Simulation summary

r²SCAN+rVV10 run on berlinite (aluminum orthophosphate) (remark: without LO-TO splitting) finished: ω_max(Γ) = 1225 1/cm
DFT-r2SCAN run on La3AgSiS7 (P63) (remark: without LO-TO splitting) finished: ω_max(Γ) = 546 1/cm